Calculations on NiAs-type CrSb [P63/mmc] with r2SCAN yield a total magnetic moment per atom of 1.55 μB per atom.
With PBEsol, we obtain for RbFeCl3 [P63/mmc] (+2% biaxial strain in the (0001) plane) a total magnetic moment per atom of 0.80 μB per atom.
With PBE, we obtain for HfTaFe4 [P6_3mc] (-0.75% biaxial strain parallel to (0001)) (remark: doubtful) a total magnetic moment per atom of 0.85 μB per atom.
With r2SCAN, we obtain for BaMnGe [P4/nmm] (-2.4% biaxial strain parallel to (001)) a total magnetic moment per atom of 0.00 μB per atom.
Calculations on tetragonal rutile VO2 with WC yield a total magnetic moment per atom of 0.33 μB per atom.
Calculations on MnSn2 [Fddd] with PBEsol (remark: not the ground state) yield a total magnetic moment per atom of 0.78 μB per atom.
With PBEsol, we obtain for CrTiSiN [R3m] (-2% biaxial strain parallel to (0001)) a total magnetic moment per atom of 0.11 μB per atom.
With PBE+U, we obtain for GdCo9Ge4 [I4/mcm] a total magnetic moment per atom of 0.02 μB per atom.